When an O atom (in ClMoO2; bonded to Mo, and to 3 Mo of the surface; one of 2 alike) of reacted MoO2Cl2 (split into ClMo (on Mo), 2 × O (on Mo) and Cl (on Mo)) on bare Mo(110) (coverage 0.89 per nm²) is calculated with RPBE ΔSCF on r2SCAN+rVV10 geometries (remark: not checked against measurements; other products may be lower), the core-level O 1s binding-energy shift (relative to O bonded to Mo in gaseous MoO2Cl2, after adding the adsorbate-free surface's work function) is -3.22 eV. When the ligand transfer Cl* + CH3COOH → CH3COO* + HCl, which hands CH3COO to a top Hf atom (originally bonded to 4 O and 3 Cl) on chlorinated (-111)-oriented slab of monoclinic HfO2 with 9.2 × 10¹⁴ chlorine atoms per cm² (1.31 nm² cell) is calculated with HSE06-D3(BJ)//r2SCAN+rVV10 (remark: r2SCAN+rVV10 missed its lab check on barriers; includes the strain of a crowded layer), the activation barrier (from the adsorbed state) is 1.34 eV, the transition-state energy (relative to the separated reactants) is 0.70 eV and the overall barrier (largest rise from any state to a later one, desorption included) is 1.34 eV. We ran DFT-HSE06 on a fluorine interstitial in alpha-germanium telluride (R3m, no. 160) (remark: a lower state may be missing; a charge may not be stable; a further charge may be stable; this method missed its lab check) and found that its highest stable charge is 1 e and its lowest stable charge is -1 e. When the reaction BH* → B* + H* on Ru(10-11) is calculated with rev-vdW-DF2 (remark: this method missed its lab check), the activation barrier from the adsorbed reactant is 0.09 eV. We ran r2SCAN+rVV10 on the etch step (*O)3Si(OH) + HCl(g) + H2O(g) → (*O)3SiCl + H2O(g) + H2O(g) (HCl replacing OH, with H2O as the proton's relay) on hydroxylated (101) surface of α-cristobalite SiO2 with 4.9 single silanol groups nm⁻² (1.63 nm² cell) (remark: not checked against measurements) and found that its co-adsorption energy of both molecules before reaction (negative if bound) is -1.40 eV, its reaction energy (from the separated reactants to the separated products) is 0.20 eV, its reaction energy (from the separated reactants to the adsorbed products, before desorption) is -0.34 eV and its desorption energy of both gaseous products is 0.54 eV. We ran HSE06 on r2SCAN geometries on a Ga atom (bonded to 6 O at 1.87 to 2.28 Å) in amorphous InGaZnO_x (In/Ga/Zn molar ratio 1/4/1) (defect-free, quenched sample 2) (remark: such values missed their lab check; a learned potential made the glass; the sign means little, as η is near 1) and found that its quadrupole coupling C_Q of ⁷¹Ga is 14.5 MHz. We ran DFT-r2SCAN on the Si-for-C substitution in the near-interface region of SiO2 on polar-oriented 4H-SiC (3.0 Å into the 4H-SiC from interface 2, the C face, (000-1), of 4H-SiC against SiO2, at a site bonded to 4 Si) (remark: one site in one model; includes a wider rearrangement of the stack; the same calculation in HSE06 missed its lab check) and found that its effective correlation energy U (charge +1) is 0.69 eV. When an In atom (bonded to 6 O at 2.15 to 2.27 Å) in amorphous InGaZnO4 with a low mass density of 4.75 g cm⁻³ (defect-free, quenched sample 1) is calculated with DFT-r2SCAN (remark: such values missed their lab check, which had only other elements; a learned potential made the glass), the quadrupole coupling C_Q of ¹¹⁵In is 159 MHz and the field-gradient asymmetry η is 0.88. We ran B3LYP-D4/C-PCM with no outer waters on aqueous [Pt(NH2OH)(H2O)3]²⁺ (square planar, singlet, ligand bound by 1 amine N, protonated at O on N; ligand, in any protonation state: hydroxylamine) and found that its O-H bond length of the most positive H is 0.976 Å, its zero-point energy is 319.7 kJ/mol and its coordination number of Pt is 4. When tetragonal AlIr5Mg2B2 (P4/mbm, no. 127) (r2SCAN structure) is calculated with LAK, the product ρλ of resistivity and mean free path (constant mean free path, along a) is 22.2 ×10⁻¹⁶ Ω m², the product ρλ of resistivity and mean free path (constant mean free path, along c) is 9.65 ×10⁻¹⁶ Ω m² and the product ρλ of resistivity and mean free path (constant mean free path, from the conductivity's mean over directions) is 15.5 ×10⁻¹⁶ Ω m². We ran DFT (LDA) on Mg-doped anatase TiO2 (1 Mg substituting for Ti and 1 interstitial Mg per 8 formula units) (lowest arrangement found, stress-free, space group P1, the ideal anatase cell's axes a ≤ b) (remark: the same calculation in r2SCAN+rVV10 missed its lab check; the cell is polar, so this may be a frozen ferroelectric's response) and found that its soft-mode frequency along a is 238 cm-1, its soft-mode frequency along b is 161 cm-1, its soft-mode frequency along c is 379 cm-1, its soft-mode share of the ionic permittivity along a is 0.14, its soft-mode share of the ionic permittivity along b is 0.15 and its soft-mode share of the ionic permittivity along c is 0.12. We ran DFT-r2SCAN on an O atom (bonded to 3 In; 3.29 Å from the defect) at an O vacancy (charge +2; the missing O was bonded to 1 In and 2 Ga; nearest metals Ga at 2.0 Å, In at 2.4 Å, Ga at 2.6 Å, Zn at 2.6 Å and In at 3.2 Å) in amorphous InGaZnO_x (In/Ga/Zn molar ratio 1/2/1) (remark: such values missed their lab check; a learned potential made the glass; includes a lasting rearrangement of the glass) and found that its quadrupole coupling C_Q of ¹⁷O is 4.76 MHz and its field-gradient asymmetry η is 0.45. We ran one-shot HSE06 on r2SCAN+rVV10 orbitals and geometries on a free-standing (110) film of 8 cation layers cut from polar orthorhombic (Pca21) Hf0.5Zr0.5O2 (polar axis c, Hf and Zr in alternate planes, 1×2 cell, bare) (remark: not checked against measurements) and found that its surface energy (mean of both faces) is 1.6 J/m², its energy relative to the bulk monoclinic (P21/c) phase is 523.9 meV per cation and its energy of the crystal that it was cut from relative to the bulk monoclinic (P21/c) phase is 66.7 meV per cation. When gaseous Ir(OMe)2 (name: dimethoxoiridium) is calculated with ωB97M-V//ωB97X-D3(BJ) (remark: a ground state's spin is unsure), the Ir 6s share of the orbital emptied by vertical ionization is 49 %, the Ir 5d share of the orbital emptied by vertical ionization is 43 %, the O 2p share of the orbital emptied by vertical ionization is 6 % and the root-mean-square radius of the orbital emptied by vertical ionization is 1.5 Å. When the transition state of the gas-phase ligand exchange Rh(CH2CHCH2)3 + SiH3N(CH3)2 → Rh(CH2CHCH2)2(N(CH3)2) + SiH3CH2CHCH2 (singlet path, step 2 of 2) is calculated with ωB97X-D3(BJ), the Rh-C distance (bond that the reaction breaks) is 3.25 Å, the Rh-C Mayer bond order (bond that the reaction breaks) is 0.05, the Si-N distance (bond that the reaction breaks) is 2.94 Å, the Si-N Mayer bond order (bond that the reaction breaks) is 0.08, the Rh-N distance (bond that the reaction forms) is 2.02 Å and the Rh-N Mayer bond order (bond that the reaction forms) is 0.55. When the gas-phase reaction RuO4 + Si(OH)(NH2)3 → RuO3(OSi(NH2)3)(OH) (second reactant: a molecular model of a silanol on nitride; surface modeled: silicon nitride) is calculated with ωB97M-V//ωB97X-D3(BJ) (remark: not checked against measurements; a species has a lower, rearranged form), the reaction enthalpy at 298 K is 94.1 kJ/mol, the Gibbs energy of reaction at 100 °C and 1 bar is 157.3 kJ/mol, the Gibbs energy of reaction at 200 °C and 1 bar is 175.2 kJ/mol, the Gibbs energy of reaction at 300 °C and 1 bar is 193.1 kJ/mol and the Gibbs energy of reaction at 400 °C and 1 bar is 210.9 kJ/mol.